| Compound | Symmetry | Case | Theory | Remark | Result |
|---|---|---|---|---|---|
| α-GeSe | Pnma | interstitial H | HSE | - | ε(+/−) − Ev 0.92 eV; Ec − ε(+/−) 0.44 eV |
| ZnInGaO4 | R3m | Sb on Zn's site | HSE | the host's gap may be too narrow | ε(3+/+) − Ev 2.34 eV; Ec − ε(3+/+) 0.70 eV |
| amorphous In-Ga-Zn oxide (In:Ga:Zn = 1:4:1) | - | O atom (bonded to 2 Ga and 1 Zn; 3.05 Å from the defect) at interstitial H (charge -1; as a hydroxyl; nearest metals Ga at 2.4 Å, Ga at 2.5 Å, Ga at 2.9 Å, In at 3.1 Å and Ga at 3.3 Å) | r²SCAN | such values missed their lab check; a learned potential made the glass; metals trap two of the electrons, and in HSE06 such forms are almost never as stable as charge +1 | ¹⁷O QCC (C_Q) 5.97 MHz; quadrupolar asymmetry 0.36 |
| the gas-phase reaction Ca(NEt2)2 → CaH(NEt2) + EtN=CHMe | - | - | r²SCAN-D4//PBE0-D3(BJ) | not checked against measurements; the saddle lies below the separated products | one-step enthalpy of the transition state relative to the reactants at 298 K 84.5 kJ mol⁻¹ |
| Si(111):CH₃ (one CH₃ bound to each first-layer Si) | - | etch step (*Si)3Si(CH3) + HF(g) → (*Si)3SiF + CH4(g) (HF replacing CH3), 1.15 nm² supercell | rev-vdW-DF2//r²SCAN+rVV10 | r2SCAN+rVV10 missed its lab check on barriers | intrinsic activation barrier (referenced to the adsorbed reactants) 1.84 eV; saddle-point energy relative to the separated-reactant asymptote 1.70 eV; reverse barrier from the adsorbed products 3.17 eV |
| ferroelectric Pca2_1 Hf₀.₅Zr₀.₅O₂(001) film sandwiched between Mo(110) electrodes under short-circuit conditions | - | 8 cation planes thick, ordered alloy, bcc Mo strained to fit the film, abrupt single-domain model, polarization counted from cubic fluorite, polarized from bottom to top, with one O vacancy between cation planes 4 and 5 from the bottom, on a site that is fourfold in the bulk, one per 79 Å², neutral cell | r²SCAN+rVV10 | not checked against measurements | d(vacancy–nearest Zr) after relaxation 2.11 Å; d(vacancy–nearest O) after relaxation 2.45 Å; d(vacancy–nearest Hf) after relaxation 2.21 Å |
| amorphous phase of Al₂O₃ | - | one N2 molecule | transition-state theory on r²SCAN+rVV10 | not checked against measurements; a learned potential made the glass; for the intact gas, which may also react with the glass; uncertain by an order of magnitude or more; a real film may be far more permeable; in some cells a lower path may be missing, or the gas is partly an ion, which semilocal DFT favours, or one of the path's saddles is unconfirmed, so the barrier may be too low, or the gas only turns or shifts at the saddle | common logarithm of the infinite-dilution permeability in mol m⁻¹ s⁻¹ Pa⁻¹ at T = 25 °C (median of 5 supercells) -102.5; common logarithm of the infinite-dilution permeability in mol m⁻¹ s⁻¹ Pa⁻¹ at T = 200 °C (median of 5 supercells) -70.6; common logarithm of the infinite-dilution permeability in mol m⁻¹ s⁻¹ Pa⁻¹ at T = 400 °C (median of 5 supercells) -54.4 |
| sinoite (disilicon dinitride oxide) | - | Zr_Si defect | r²SCAN | the spin is unsure | number of unpaired electrons (q = +1) 1; number of unpaired electrons (q = 0) 0.0; number of unpaired electrons (q = -2) 0.0 |
| anatase titanium(IV) oxide | - | Fe_Ti defect | HSE | less sure for a partly filled d or f shell; a charge may not be stable; the host's gap is unsure; this method missed its lab check | ε(2+/+) − Ev 0.80 eV; Ec − ε(2+/+) 2.88 eV; ε(+/0) − Ev 0.94 eV; Ec − ε(+/0) 2.75 eV; ε(0/−) − Ev 1.09 eV; Ec − ε(0/−) 2.59 eV |
| α-cristobalite SiO2(101) with 4.9 single silanols per nm² | - | band of the skeletal bend at Mo bonded to three N and O (mixed with the skeletal bend at C bonded to three C and N; Mo-N stretch of N bonded to C and Mo; the higher in wavenumber of 2 such; one mode per cell) at the reacting site after the step O-H* + Mo(NtBu)2(NMe2)2 → O-Mo(NtBu)2(NMe2)* + HNMe2, 1.6 nm² cell | rev-vdW-DF2 | such values missed their lab check in r2SCAN+rVV10; the product may have lower forms | ω_harm 624 cm^-1 |
| aqueous acid–base equilibrium [Cu(C₃H₂O₄)(H₂O)₃] ⇌ H⁺ + [Cu(C₃H₂O₄)(OH)(H₂O)₂]⁻ | - | ligand, in any protonation state: malonate | ωB97M-V/SMD//B3LYP-D4 with 12 explicit outer waters | this method missed its lab check; the method's mean absolute error on like measurements is 1.6 log units | pKa (25 °C) 9.6; standard reaction Gibbs energy at 25 °C 54.6 kJ mol⁻¹ |
| AlI₂ adsorbate on the Al/Rh-terminated RhAl(110) facet | - | - | r²SCAN+rVV10//rev-vdW-DF2 | the same calculation in rev-vdW-DF2 missed its lab check; a pose with a barely broken bond is lower; some starts fell apart, so it may be short-lived | formation energy relative to Al(s), HI(g) and H₂(g) -4.31 eV |
| Be-doped rocksalt AlN with 12.5% cation substitution and charge-compensating vacancies on 4.17% of the nitrogen sites | - | zero external stress, random alloy modelled by one Al₄₂Be₆N₄₆ SQS | r²SCAN+rVV10 | this method missed its lab check | energy relative to the wurtzite phase 325.6 meV per formula unit |
| the coincidence interface of Si-terminated CoSi2(111) with Ru(0001) | - | matched at 7:13 surface cells, rotated by 5.2°, Ru strained by 2% and 2% | RPBE | the same calculation in r2SCAN missed its lab check; an idealized interface | thermodynamic work of adhesion 3.19 J m-2 |
| Si₀.₅Ge₀.₅(100)-2×1 with one H saturating the dangling bond of each dimer atom | - | etch step (*Ge)(*GeH)(*Si)SiH + H2O2(g) → (*Ge)(*GeH)SiH(OH) + *Si(OH) (H2O2 breaking the Si-Si back bond), initial d(Si–H) = 1.49 Å, d(Si–Si) = 2.36 Å, d(Si–Ge) = 2.40 and 2.45 Å at the reacting Si, 2.36 Å bond cleaved, 1.22 nm² supercell | HSE06-D3(BJ)//r²SCAN+rVV10 | not checked against measurements; one random arrangement of the alloy | energy of reaction (infinitely separated reactants to product) -4.10 eV |
| a-InGaZnO (In:Ga:Zn = 3:1:1) | - | Zn atom (bonded to 4 O; 3.85 Å from the defect) at interstitial H (charge -1; as H on metal; nearest metals In at 1.9 Å, In at 2.1 Å, In at 2.9 Å, In at 3.2 Å and In at 3.7 Å) | HSE06 on r²SCAN geometries | such values missed their lab check; a learned potential made the glass; usually not the lowest form at this charge; includes a lasting rearrangement of the glass; the sign means little, as η is near 1 | C_Q(⁶⁷Zn) 8.7 MHz |
| wurtzite gallium mononitride | P6₃mc | Ge_N defect, charge +1, spin 1, about C3v symmetry, nucleus: Ge with 4 Ga at 2.26 to 2.35 Å, part of the defect and with the most spin | HSE | the isotropic part lacks core polarization | principal HFCC A(⁷³Ge), smallest in magnitude 0.01 MHz; ⁷³Ge A-tensor principal component (second largest in magnitude) 0.01 MHz; largest-magnitude principal value of the ⁷³Ge hyperfine tensor 42.7 MHz |
| bare TiN(100) slab | - | reaction [C4H9S]* + Mo(MeCp)(CO)2(NO) → [C4H9S]Mo(MeCp)(CO)(NO)* + CO (Mo(MeCp)(CO)2(NO) = dicarbonyl(methylcyclopentadienyl)(nitrosyl)molybdenum) at a full inhibitor layer of butanethiol (bound by BuSH → C4H9S* + ½ H2; 5.6 per nm²), 1.78 nm² surface unit cell | r²SCAN+rVV10 | not checked against measurements; from a constrained structure, not a true saddle; the reference layer relaxed to a lower form | ΔE‡ relative to the separated reactants 3.80 eV |
| monoclinic zirconium oxide | - | Cr_Zr defect, net spin moment: 1 μB for charge +1, 2 μB for charge 0 | HISS | the carrier changes its orbital on the way; the host also self-traps holes; such barriers missed their lab check, and real ones can be far lower | Marcus activation energy for hole capture by the defect in charge state 0 0.03 eV |
| first transition state in the aqueous cleavage of the Sn-O bond of Sn(OH)3-OIn(OH)2(H2O) (a cluster model of an oxide of In, Ga, Zn or Sn, such as IGZO or ITO) by HCl | - | 3 further explicit waters, etchant at 1 mol/L, its parts already together, a path on which the metal first binds the new group; at this point: Sn-Cl forms | B3LYP-D4/C-PCM | - | Sn(central)–O(leaving) bond length 2.131 Å; modulus of the imaginary frequency ωi 69 cm^-1; interatomic distance r(Sn-Cl) for the developing bond 3.284 Å; angle between the forming bond and the leaving-group bond 69 degrees |
| magnesium monoxide (MgO) | Fm-3m | Sn_Mg defect, charge 0, atom: Sn with 6 O at 2.30 to 2.31 Å, part of the defect | HSE06 ΔSCF on r²SCAN geometries | such values missed their lab check, which had only other elements | Sn 3d BE shift referenced to the tin-on-magnesium defect with charge +2 -2.70 eV |
| ordered Ge₀.₂₅Si₀.₇₅ | P-4m2 | H_Ge defect, chemically ordered alloy | DD-RSH-CAM | a further charge may be stable; this method missed its lab check | highest stable defect charge state 0.00 e; minimum stable charge q_min -1 e |
| an adlayer of SiF on Si-terminated Mo3Si(110) | - | 1.35 nm² cell | r²SCAN+rVV10//rev-vdW-DF2 | not checked against measurements; at best metastable in rev-vdW-DF2 | average formation energy ΔE_form per adsorbed species at 12.6 adsorbates/nm², with gaseous HF, SiH₄ and H₂ as references -1.33 eV; average formation energy ΔE_form per adsorbed species at 13.3 adsorbates/nm², with gaseous HF, SiH₄ and H₂ as references -1.26 eV |
| intermediate (INT) along the aqueous-phase pathway for Si–O bond breaking by F⁻ in the Si(OSiH₃)₃-OH cluster model of SiO₂ | - | 3 further explicit waters, etchant at 1 mol/L, associative path; at this point: adduct | B3LYP-D4/C-PCM | - | Si(central)–O(leaving) bond length 1.685 Å; new Si–F bond length 1.777 Å; angle of the new bond relative to the bond to the leaving group 88 degrees |